Compound; Symmetry; System; Functional; Remark; Formation energy from the elements [eV per atom]
SnGeSb4Te8; C2/m; -; LDA; doubtful: it includes the strain energy of another functional's geometry; -0.14
InSe (indium selenide); R3m; 2D sheet, 1 layer; SevenNet-l3i5+D3(BJ) (machine-learned potential); -; -0.43
In5GaN6; Cm; -; LDA; -; -0.43
MoNi intermetallic; P4/mmm; -; PBEsol; -; -0.01